First-principles data

With r2SCAN, we obtain for orthorhombic Ti₄PN₂ (Cmcm) an occupation n_3d per Ti atom of 2.8, a band center ε_3d − E_F of occupied Ti states of -2.75 eV, an occupation n_3p per P atom of 3.8, a band center ε_3p − E_F of occupied P states of -4.64 eV, an occupation n_2p per N atom of 4.2 and a band center ε_2p − E_F of occupied N states of -5.35 eV. Calculations on hexagonal Ga₂AuMg₆ (P6̄2m) with r2SCAN yield a ⟨V_Bader⟩(Mg) of 7.4 Å³, a ⟨V_Bader⟩(Au) of 46.1 Å³ and a ⟨V_Bader⟩(Ga) of 42.6 Å³.